Computed values

Q: What does r²SCAN on HSE06 geometries give for a C-on-O substitution paired with a F-on-O substitution in polar orthorhombic hafnium oxide (Pca21) (charge 0, spin 1/2, on the O site with 3 Hf at a mean 2.10 Å and the O site with 4 Hf at a mean 2.18 Å, about C1 symmetry, nucleus: O with 4 Hf at 2.14 to 2.25 Å, 2.53 Å from the atom with the most spin) (remark: this charge is never the stable one; the electron may be partly the host's own)?
A: The atomic spin population (Voronoi partitioning) is 0.065 electrons.

Q: What does r2SCAN meta-GGA give for cleavage through a sheet of La on Rh sites in the (111) plane of Rh (Fm-3m) (4.0 La per nm² or 1 per 4 primitive cells of the plane, neutral cell, cut between atomic planes 2.19 Å apart) (remark: r2SCAN probably overstates the clean faces' magnetism)?
A: The cleavage stress σ at an opening of 0.25 Å (unrelaxed) is 19.6 GPa, the cleavage stress σ at an opening of 0.45 Å (unrelaxed) is 23.8 GPa, the cleavage stress σ at an opening of 0.52 Å (unrelaxed) is 24.0 GPa, the cleavage stress σ at an opening of 0.65 Å (unrelaxed) is 23.4 GPa, the cleavage stress σ at an opening of 0.9 Å (unrelaxed) is 20.2 GPa and the cleavage stress σ at an opening of 1.4 Å (unrelaxed) is 12.5 GPa.

Q: What does r²SCAN+rVV10 give for a surface W atom (bonded to 10 W, and to C and O of the adsorbate; 0.1 Å above the adsorbate-free surface's top heavy atom; one of 6 alike) beside the adsorbed product of the step CCTBA → CO* + C11H10Co2O5* (CCTBA dissociates at its Co-C bond) on clean (110) surface of tungsten (coverage 0.88 per nm²) (remark: the product may have lower forms)?
A: The shortest W–W bond length is 2.69 Å, the maximum bond distance r_max(W–W) is 3.18 Å, the length of the W-C bond to the adsorbed species is 2.21 Å and the length of the W-O bond to the adsorbed species is 2.24 Å.

Task: estimate the ωB97M-V/SMD//B3LYP-D4 result for hydrolysis of the B-O bond in B(OH)2-OSi(OH)3 (a borosilicate glass cluster model) by water in aqueous solution (4 further explicit waters, in pure water, associative path) (remark: this method missed its lab check; in ωB97M-V/SMD it lies below a neighboring minimum, so is no barrier from that side).
Answer: G_rel of the 2nd TS (H transfer, 25 °C, reference: reactants at infinite separation) 40.7 kJ/mol

Q: What does r2SCAN meta-GGA give for an interstitial Cl atom in ruthenium dioxide (P42/mnm) (most stable site, Cl takes a site of O and pushes that atom out, Cl next to 3 Ru and 8 O, host O displaced off the lattice sites) (remark: run without spin, though r2SCAN would give the crystal moments; rough, from a coarse k-mesh)?
A: The V_rel is 16.8 Å³.

Q: What does harmonic transition-state theory on RPBE//rev-vdW-DF2 give for the loss of one Br atom from adsorbed BBr2 to the Mo(111) surface, leaving BBr* and Br* (remark: no saddle was found on the path; a reactant or product has no intact minimum; further bonds break past the saddle)?
A: The log10 k_fwd (s⁻¹) at 200 °C is 13.0, the log10 k_fwd (s⁻¹) at 300 °C is 13.1 and the log10 k_fwd (s⁻¹) at 400 °C is 13.1.

Q: What does DD-PBE0 on HSE06 geometries give for a B-on-Mg substitution paired with a F-on-O substitution in periclase (magnesium oxide) (charge -1, spin 1/2, about Cs symmetry, nucleus: Mg with 5 O at 2.02 to 2.42 Å and 1 B at 2.25 Å, 2.25 Å from the atom with the most spin)?
A: The e²qQ/h for ²⁵Mg is -11.6 MHz and the atomic spin population (Voronoi partitioning) is 0.083 electrons.

Q: What does r2SCAN meta-GGA give for a S-on-N substitution paired with a vacancy on the Ga sublattice in wurtzite gallium nitride (net spin 1 μB at charge -1 and 0 μB at charge -2) (remark: such energies were too low in their lab check)?
A: The vertical emission energy for radiative electron capture at charge state -1 is 0.44 eV, the vertical photoionization energy for electron emission from charge state -2 is 1.31 eV, the vertical emission energy for radiative capture of a hole by the defect in charge state -2 is 1.05 eV and the Franck-Condon photoionization energy for hole release from charge -1 is 1.93 eV.